With hybrid DFT (HSE06), we obtain for intermetallic NbV₂Ga₂(001) surface (C2/m) (d_slab = 14.5 Å) (remark: doubtful: the cells may be in different spin or electronic states, so their differences needn't come from the stated change) a work function φ of 3.26 eV.
Calculations on intermetallic ZrAg₄(110) surface (I4/m) (d_slab = 9.2 Å) with DFT (PBEsol) yield a work function φ of 4.54 eV.
With DFT (PBEsol), we obtain for intermetallic TaRh₂(101) surface (I4₁/amd) (d_slab = 7.6 Å) a work function φ of 4.42 eV.
With r2SCAN+SOC, we obtain for a (112̄0)-oriented surface of strontium calcium zinc silicide SrCa₂Zn₂Si₂ (R3̄m) (d_slab = 10.4 Å) a work function φ of 3.30 eV.
Calculations on the (100) surface of Y5AuSe4 (I4/m) (18.1 Å film) with DFT (PBEsol) yield a work function φ of 2.91 eV.
Calculations on a (101)-oriented surface of iridium gold silicide Ir₂AuSi₂ (I4/mmm) (d_slab = 3.5 Å) with DFT (r2SCAN) yield a work function φ of 4.45 eV.
With OFR2, we obtain for intermetallic VCu₂(101̄0) surface (P6/mmm) (d_slab = 10.7 Å) a work function φ of 5.06 eV.
With hybrid DFT (HSE06), we obtain for a (110)-oriented surface of lanthanum gold germanide La₂AuGe (P4/mmm) (d_slab = 7.7 Å) a work function φ of 3.44 eV.
With DFT (PBEsol), we obtain for intermetallic Y₂Pt₆Al(001) surface (C2/m) (d_slab = 18.0 Å) a work function φ of 4.79 eV.
Calculations on intermetallic Ru₃Ir(112̄0) surface (P6̄m2) (d_slab = 5.4 Å) with DFT (r2SCAN) yield a work function φ of 4.61 eV.
Calculations on Zr₄CuSe₄S₄(001) surface (F4̄3m) (d_slab = 10.4 Å) with hybrid DFT (HSE06) yield a work function φ of 4.55 eV.
With TASK, we obtain for a film with its surfaces parallel to the (100) planes of intermetallic PdAuAg (film thickness ~9 Å, plane indexed on the ordered lattice) a work function φ of 4.45 eV.
With DFT (PBEsol), we obtain for Bf-TiB(100) surface (d_slab = 9.8 Å) a work function φ of 3.86 eV.
Calculations on the (001) surface of SrZn (Pnma) (15.5 Å film) with optB88-vdW yield a work function φ of 2.82 eV.
Calculations on intermetallic CaTi₂Ir₂(100) surface (I4/mmm) (d_slab = 8.4 Å) with hybrid DFT (HSE06) yield a work function φ of 3.39 eV.
Calculations on intermetallic MoRhCo₂(112̄0) surface (P3m1) (d_slab = 6.6 Å) with SOGGA yield a work function φ of 4.26 eV.